Computed values

Formula  Case  Method  Remark  ⁶⁷Zn quadrupole coupling constant (C_Q) [MHz]  Quadrupole asymmetry parameter η
a-InGaZnO4  Zn atom (neighbours O at 1.93, 1.93, 1.96 and 2.12 Å; nearest metal Zn at 2.94 Å; 3.39 Å from the defect) at an O vacancy (charge +2; the missing O was bonded to 2 In and 1 Zn; nearest metals Zn at 2.0 Å, In at 2.1 Å, In at 2.3 Å, Zn at 2.7 Å and Zn at 3.1 Å)  r²SCAN  such values missed their lab check; a learned potential made the glass; the sign means little, as η is near 1  19.5  0.90